Calculated properties

[DFT-r2SCAN] ThNCl (space group P4/nmm): maximum directional lattice thermal conductivity at room temperature from the Boltzmann transport equation with r2SCAN = 11.01 W/(m K)
[DFT-r2SCAN] Sn3GeO8 (space group Immm): maximum directional lattice thermal conductivity at room temperature from the Boltzmann transport equation with r2SCAN = 34.51 W/(m K)
[r²SCAN+rVV10] CeOBr2 (space group P6_3/mmc): maximum directional lattice thermal conductivity at room temperature from the Boltzmann transport equation with r2SCAN = 4.56 W/(m K)
[DFT-r2SCAN] CdSiP2 (space group I-42d): maximum directional lattice thermal conductivity at room temperature from the Boltzmann transport equation with r2SCAN = 13.09 W/(m K)
[r²SCAN+rVV10] indium tin telluride In2SnTe (space group I-42d): maximum directional lattice thermal conductivity at room temperature from the Boltzmann transport equation with r2SCAN = 4.13 W/(m K)
[DFT-r2SCAN] ZnAlON (space group Pmc2_1): maximum directional lattice thermal conductivity at room temperature from the Boltzmann transport equation with r2SCAN = 28.86 W/(m K)
[DFT-r2SCAN] double perovskite Sr2InNbO6 (space group P2_1/c): maximum directional lattice thermal conductivity at room temperature from the Boltzmann transport equation with r2SCAN = 3.79 W/(m K)
[r²SCAN+rVV10] aluminum selenide AlSe (space group P6_3/mmc): maximum directional lattice thermal conductivity at room temperature from the Boltzmann transport equation with r2SCAN = 35.13 W/(m K)
[r²SCAN+rVV10] Cd4SiSe6 (space group Cc): maximum directional lattice thermal conductivity at room temperature from the Boltzmann transport equation with r2SCAN = 1.09 W/(m K)
[DFT-r2SCAN] CuInSeS (space group I2_12_12_1): maximum directional lattice thermal conductivity at room temperature from the Boltzmann transport equation with r2SCAN = 6.37 W/(m K)
[DFT-r2SCAN] barium beryllium nitride BaBe2N2 (space group I4/mcm): maximum directional lattice thermal conductivity at room temperature from the Boltzmann transport equation with r2SCAN = 17.12 W/(m K)
[DFT-r2SCAN] Cd6GeO8 (space group Fm-3m): maximum directional lattice thermal conductivity at room temperature from the Boltzmann transport equation with r2SCAN = 4.98 W/(m K)
[DFT-r2SCAN] CaGeTe2 (space group Pm): maximum directional lattice thermal conductivity at room temperature from the Boltzmann transport equation with r2SCAN = 4.64 W/(m K)
[DFT-r2SCAN] Ag2ZnSiSe3S (space group Cm): maximum directional lattice thermal conductivity at room temperature from the Boltzmann transport equation with r2SCAN = 0.80 W/(m K)
[DFT-r2SCAN] wolframite-type ScTaO4 (space group P2/c), temperature: 300: maximum directional lattice thermal conductivity at room temperature from the Boltzmann transport equation with r2SCAN = 11.89 W/(m K), directionally averaged lattice thermal conductivity κl at room temperature for a monoisotopic composition (Peierls–Boltzmann equation, r2SCAN) = 9.44 W/(m K), relative weight of four-phonon processes in the scattering of heat-conducting phonons at room temperature (r2SCAN Boltzmann transport) = 3.3 %, phonon mean-free-path at a normalised accumulated thermal conductivity of 0.5 at room temperature (Peierls–Boltzmann equation, r²SCAN) = 42.0 nm, a-axis lattice thermal conductivity at room temperature (r2SCAN, phonon BTE) = 9.71 W/(m K), κL along b at room temperature (r2SCAN, phonon BTE) = 6.74 W/(m K)
[DFT-r2SCAN] BaZnPF (space group P4/nmm): maximum directional lattice thermal conductivity at room temperature from the Boltzmann transport equation with r2SCAN = 5.31 W/(m K), relative increase in r²SCAN κ_lat at room temperature on removing phonon-isotope scattering = 1.16 %
[r²SCAN+rVV10] sodium platinum sulfide Na2PtS2 (space group Cmc2_1): maximum directional lattice thermal conductivity at room temperature from the Boltzmann transport equation with r2SCAN = 7.16 W/(m K)
[DFT-r2SCAN] monazite-type SrSeO4: maximum directional lattice thermal conductivity at room temperature from the Boltzmann transport equation with r2SCAN = 1.73 W/(m K)
[DFT-r2SCAN] RhSbTe (space group P2_13): maximum directional lattice thermal conductivity at room temperature from the Boltzmann transport equation with r2SCAN = 16.44 W/(m K)
[DFT-r2SCAN] Cu2ZnSiSe2S2 (space group C2): maximum directional lattice thermal conductivity at room temperature from the Boltzmann transport equation with r2SCAN = 5.86 W/(m K)
[r²SCAN+rVV10] MgZnS2 (space group P-4m2): maximum directional lattice thermal conductivity at room temperature from the Boltzmann transport equation with r2SCAN = 19.18 W/(m K)
[r²SCAN+rVV10] calcium cadmium zinc selenide CaCdZn2Se4 (space group I-42m): maximum directional lattice thermal conductivity at room temperature from the Boltzmann transport equation with r2SCAN = 2.84 W/(m K)
[DFT-r2SCAN] stannite Cu2ZnSiSe4: maximum directional lattice thermal conductivity at room temperature from the Boltzmann transport equation with r2SCAN = 5.85 W/(m K)
[r²SCAN+rVV10] silver beryllium aluminum telluride AgBe2AlTe4 (space group I-42m): maximum directional lattice thermal conductivity at room temperature from the Boltzmann transport equation with r2SCAN = 7.20 W/(m K)
[r²SCAN+rVV10] SnAsS (space group P-1): maximum directional lattice thermal conductivity at room temperature from the Boltzmann transport equation with r2SCAN = 6.26 W/(m K)
[DFT-r2SCAN] Dy2MgTiO6 (space group P21/c): maximum directional lattice thermal conductivity at room temperature from the Boltzmann transport equation with r2SCAN = 5.43 W/(m K)
[r²SCAN+rVV10] aluminum bismuth phosphide Al2BiP (space group I-42d): maximum directional lattice thermal conductivity at room temperature from the Boltzmann transport equation with r2SCAN = 24.12 W/(m K)
[r²SCAN+rVV10] CdGa4Sb4S (space group R3m): maximum directional lattice thermal conductivity at room temperature from the Boltzmann transport equation with r2SCAN = 14.31 W/(m K)
[DFT-r2SCAN] soluble anhydrite (CaSO4) (space group P6_222): maximum directional lattice thermal conductivity at room temperature from the Boltzmann transport equation with r2SCAN = 3.54 W/(m K)
[DFT-r2SCAN] Sr3AlO4F (space group I4/mcm): maximum directional lattice thermal conductivity at room temperature from the Boltzmann transport equation with r2SCAN = 1.93 W/(m K), directionally averaged lattice thermal conductivity κl at room temperature for a monoisotopic composition (Peierls–Boltzmann equation, r2SCAN) = 1.88 W/(m K), relative weight of four-phonon processes in the scattering of heat-conducting phonons at room temperature (r2SCAN Boltzmann transport) = 23.9 %, phonon mean-free-path at a normalised accumulated thermal conductivity of 0.5 at room temperature (Peierls–Boltzmann equation, r²SCAN) = 2.5 nm, a-axis lattice thermal conductivity at room temperature (r2SCAN, phonon BTE) = 1.93 W/(m K), κL along b at room temperature (r2SCAN, phonon BTE) = 1.93 W/(m K)
[r²SCAN+rVV10] Rb2GeP2 (space group Ibam): maximum directional lattice thermal conductivity at room temperature from the Boltzmann transport equation with r2SCAN = 3.40 W/(m K)
[r²SCAN+rVV10] rhombohedral Bi2Te3: maximum directional lattice thermal conductivity at room temperature from the Boltzmann transport equation with r2SCAN = 2.21 W/(m K)